Simulation summary

formula	case	method	remark	vacuum-level shift upon adsorption (vs. the adsorbate-free surface) [eV]
AlN(10-10) surface with every topmost Al capped by one NH2 and every topmost N by one H	adsorbed product of the step N-H* + Hf(NMe2)4 → N-Hf(NMe2)3* + HNMe2, coverage 1.08 per nm²	r²SCAN on r²SCAN+rVV10 geometries	the product may have lower forms	0.62
pristine p(2×2)-reconstructed Si(100) with buckled dimers	intact adsorbed SiMe3F, coverage 0.85 per nm²	r²SCAN on r²SCAN+rVV10 geometries	at best metastable, as a reacted form is lower	-1.13
β-Si3N4(0001) surface with 6.0 NH2 and 6.0 NH groups per nm²	adsorbed product of the step N-GaEt2* + NH3 → N-GaEt(NH2)* + C2H6 (earlier: GaEt3 binds at N-H and loses Et as C2H6), coverage 0.67 per nm²	r²SCAN on r²SCAN+rVV10 geometries	the product may have lower forms	0.29
a-InGaZnO4 (6.9 OH/nm²)	intact adsorbed WF6, coverage 0.86 per nm²	r²SCAN on r²SCAN+rVV10 geometries	one small patch, and a learned potential made the glass; the surface is metastable, as it has a lower form; a bond of the surface opens	1.14
dried amorphous SiO2, with strained, exposed Si and 1.4 free OH per nm²	reacted H2O (split into OH (on Si) and H (on O)), coverage 0.69 per nm²	r²SCAN on r²SCAN+rVV10 geometries	one small patch, and a learned potential made the glass; the surface is metastable, as it has a lower form; other products may be lower	0.03
clean monoclinic HfO2(-111) slab	intact adsorbed hexafluoroacetylacetone (enol), coverage 0.76 per nm²	r²SCAN on r²SCAN+rVV10 geometries	at best metastable, as a reacted form is lower	-0.04
hydroxylated α-Al2O3(0001) slab carrying 15.3 bridging OH groups per square nanometer of surface	intact adsorbed WOF4, coverage 0.73 per nm²	r²SCAN on r²SCAN+rVV10 geometries	-	0.83
pristine MgO (100) facet	reacted HCl (split into Cl (on Mg) and H (on O)), coverage 0.71 per nm²	r²SCAN on r²SCAN+rVV10 geometries	other products may be lower	0.87